Ca₂SrTi₃O₉ (space group Amm2), -4.5% uniaxial strain parallel to [100]
functional: rigid-ion Morse (force field)
remark: doubtful
total energy per atom referenced to zero strain: 17.40 meV per atom
uniaxial stress (tension positive): -11.19 GPa